## CaSeO4 [I41/a, tetragonal], p-type conduction
r2SCAN + SOC results
remark: The holes are so heavy that they may hop rather than move in bands, which the calculation assumes
thermopower S with 1e+18 carriers/cm³ at 300 K: 820 μV/K
thermopower S with 1e+19 carriers/cm³ at 300 K: 622 μV/K
thermopower S with 1e+20 carriers/cm³ at 300 K: 424 μV/K
thermopower S with 1e+21 carriers/cm³ at 300 K: 225 μV/K

## delta′-SrSiO3, for T = 300 K
r2SCAN results
frequency at which the normalised accumulated lattice thermal conductivity for 100 nm crystallites reaches 50%: 60 1/cm
frequency at which the normalised accumulated lattice thermal conductivity for 100 nm crystallites reaches 90%: 179 1/cm

## CoNi7Si8 [P-1, triclinic]
r2SCAN results
√⟨u²⟩ per Cartesian component for Co at 298 K: 0.062 angstrom
√⟨u²⟩ per Cartesian component for Ni at 298 K: 0.066 angstrom
√⟨u²⟩ per Cartesian component for Si at 298 K: 0.069 angstrom

## LaTiGe3 [P63/mmc]
r2SCAN results
rms vibrational amplitude of lanthanum in the c direction at 298 K: 0.083 angstrom
square root of the mean-square displacement (MSD) of La along an axis normal to c at 298 K: 0.077 angstrom
rms vibrational amplitude of titanium in the c direction at 298 K: 0.066 angstrom
square root of the mean-square displacement (MSD) of Ti along an axis normal to c at 298 K: 0.068 angstrom
rms vibrational amplitude of germanium in the c direction at 298 K: 0.086 angstrom
square root of the mean-square displacement (MSD) of Ge along an axis normal to c at 298 K: 0.073 angstrom

## ZrAuIn [F-43m, cubic]
r2SCAN results
frequency of the strongest IR mode: 175 1/cm
highest infrared intensity among the vibrational modes: 297 km/mol
sum of IR intensities: 345 km/mol
largest ωLO among the polar modes: 185 1/cm

## CdZn7Se8 [F-43m, cubic]
r2SCAN results
main Raman peak position: 172 1/cm
integrated intensity of the strongest Raman line as a percentage of the total: 29
Raman efficiency dS/dΩ of the most intense line: 27 ×10⁻⁹ per cm per sr
total Raman efficiency S_tot: 93 ×10⁻⁹ per cm per sr
average electronic dielectric constant: 6.45

## SrLa2O4 [Pnma, orthorhombic], for T = 300 K
r2SCAN results
frequency ω at which the normalized cumulative κL reaches 50%: 56 1/cm
frequency ω at which the normalized cumulative κL reaches 90%: 229 1/cm

## Ta2S [Pbcm, orthorhombic], for T = 300 K
r2SCAN results
median MFP of heat-carrying phonons: 54 nm
median vg of heat-carrying phonons: 2.1 km s⁻¹
median τ of heat-carrying phonons: 27 ps

## In3AlAs4 [P-43m, cubic], for T = 600 K
r2SCAN+rVV10 results
third- to second-order force ratio F3/F2 in percent at classical thermal displacements: 25
percent of heat-carrying phonon scattering due to four-phonon processes: 24
100 × κC/(κP + κC): 2

## D023 Pd3In, p-type conduction
r2SCAN + SOC results
remark: The undoped crystal's own electrons and holes change the coefficient by 10 μV/K or more up to 10²¹ per cm³ at 300 K, up to 10²¹ at 600 K and up to 10²¹ at 900 K, and the second set's often at heavier doping and lower temperature too. Those values, of which some even have their sign reversed, hang on the overlap, and on giving electrons and holes the same relaxation time
thermopower S with 1e+18 carriers/cm³ at 600 K: 0 μV/K
thermopower S with 1e+19 carriers/cm³ at 600 K: 0 μV/K
thermopower S with 1e+20 carriers/cm³ at 600 K: 0 μV/K
thermopower S with 1e+21 carriers/cm³ at 600 K: -3 μV/K

## tetragonal TmAgTe2
r2SCAN + SOC results
remark: The undoped crystal's own electrons and holes change the coefficient by 10 μV/K or more up to 10¹⁸ per cm³ at 900 K, and the second set's often at heavier doping and lower temperature too. Those values hang on the gap, and on giving electrons and holes the same relaxation time. r2SCAN usually makes a gap too narrow. In the DFT code and without spin-orbit coupling, HSE06 gives these bands a gap of 1.40 eV
undoped electrical conductivity over relaxation time at 600 K: 0.00029 ×10¹⁸ per Ω m s
undoped electrical conductivity over relaxation time at 900 K: 0.015 ×10¹⁸ per Ω m s

## Sc2Se3 [C2/m, monoclinic]
r2SCAN results
ε(0): 23

## AgCuHgSnTe4 [I-4, tetragonal]
r2SCAN+rVV10 results
phonon band centre: 104 1/cm
equivalent Debye temperature for the first phonon frequency moment: 200 K
width of the largest phonon bandgap: 18 1/cm
ZPVE: 19.3 meV/atom
specific isochoric heat capacity cv at T = 298 K: 0.194 kJ/(kg K)

## YPd2Ge2 [I4/mmm, tetragonal]
r2SCAN results
√⟨u²⟩ per Cartesian component for Y at 298 K: 0.091 angstrom
√⟨u²⟩ per Cartesian component for Pd at 298 K: 0.099 angstrom
√⟨u²⟩ per Cartesian component for Ge at 298 K: 0.091 angstrom

## KYGeS4 [P21, monoclinic]
r2SCAN+rVV10 and r2SCAN results
remark: signs depend on the cell's orientation
piezoelectric coefficient d34: -5.8 pC/N
piezoelectric coefficient d36: 1.7 pC/N

## MnSc2CrO6 [P21/c], at 600 K
r2SCAN+U results
κL ∥ a (within one 100 nm grain): 3.6 W/(m·K)
lattice thermal conductivity along the b axis within a single 100 nm grain: 4.2 W/(m·K)
κL ∥ c (within one 100 nm grain): 2.7 W/(m·K)